Simulation summary

## SrAu$_2$SnSe$_2$S$_2$ [C2, #5]
PET-MAD-S 1.6 (machine-learned potential) results
remark: doubtful: it relaxed to a cell whose proportions differ from the given one's by over 8%
isotropic shear modulus μ (Hill approximation): 7.31 GPa
Young's modulus (Voigt–Reuss–Hill average): 19.80 GPa
maximum phonon frequency at Γ (simulation cell): 330.3 cm^-1
enthalpy of mixing ΔH$_{mix}$ from the I222 end members SrAu$_2$SnSe$_4$ and SrAu$_2$SnS$_4$: -1.337 meV atom⁻¹
Poisson's ratio from the Hill-averaged bulk and shear moduli: 0.354
v$_L$ (polycrystal): 2.291 km s⁻¹

## NiPd3Pt4Bi8 [P-3m1]
PET-OMat-S (machine-learned potential) results
isotropic shear modulus μ (Hill approximation): 24.25 GPa
Young's modulus (Voigt–Reuss–Hill average): 66.88 GPa
C$_{11}$: 119.3 GPa
C$_{12}$: 81.18 GPa
C$_{13}$: 74.01 GPa
C$_{33}$: 131.1 GPa

## InAu$_2$Sb [P$\bar{6}$m2, #187]
MACE-MPA-0 (machine-learned potential) results
isotropic shear modulus μ (Hill approximation): 13.92 GPa
Young's modulus (Voigt–Reuss–Hill average): 39.34 GPa
C$_{11}$: 85.21 GPa
C$_{12}$: 70.32 GPa
C$_{13}$: 61.17 GPa
C$_{33}$: 129.0 GPa

## Zr$_4$RuPt$_3$Ge$_4$ [Pm, #6]
PET-OMat-S (machine-learned potential) results
isotropic shear modulus μ (Hill approximation): 73.18 GPa
Young's modulus (Voigt–Reuss–Hill average): 191.3 GPa
maximum phonon frequency at Γ (simulation cell): 258.4 cm^-1
enthalpy of mixing ΔH$_{mix}$ from the Pnma end members ZrRuGe and ZrPtGe: -0.457 meV atom⁻¹
Poisson's ratio from the Hill-averaged bulk and shear moduli: 0.307
v$_L$ (polycrystal): 4.942 km s⁻¹